Simulation summary

gaseous MoF5(NCO), name: pentafluoro(isocyanato)molybdenum; ωB97M-V without VV10//ωB97X-D3(BJ) (remark: not checked against measurements); mean static electronic polarizability volume α′: 11.5 Å³
gaseous CoCl(CO)2, name: dicarbonylchlorocobalt; ωB97M-V without VV10//ωB97X-D3(BJ) (remark: not checked against measurements); mean static electronic polarizability volume α′: 10.8 Å³
gaseous ZrBr4, name: zirconium tetrabromide; ωB97M-V without VV10//ωB97X-D3(BJ) (remark: not checked against measurements); mean static electronic polarizability volume α′: 19.0 Å³
gaseous Rh(MeCp)(CO), name: carbonyl(methylcyclopentadienyl)rhodium; ωB97M-V without VV10//ωB97X-D3(BJ) (remark: not checked against measurements; a ground state's spin is unsure); mean static electronic polarizability volume α′: 17.2 Å³
gaseous Ga(SiMe3)Cl2, name: dichloro(trimethylsilyl)gallium; ωB97M-V without VV10//ωB97X-D3(BJ) (remark: not checked against measurements); mean static electronic polarizability volume α′: 18.5 Å³
gaseous BiI2, name: bismuth diiodide; ωB97M-V without VV10//ωB97X-D3(BJ) (remark: not checked against measurements); mean static electronic polarizability volume α′: 18.0 Å³
gaseous SnCl3(NHtBu), name: (tert-butylamido)trichlorotin; ωB97M-V without VV10//ωB97X-D3(BJ) (remark: not checked against measurements); mean static electronic polarizability volume α′: 20.3 Å³
gaseous PtI4, name: platinum tetraiodide; ωB97M-V without VV10//ωB97X-D3(BJ) (remark: not checked against measurements); mean static electronic polarizability volume α′: 34.6 Å³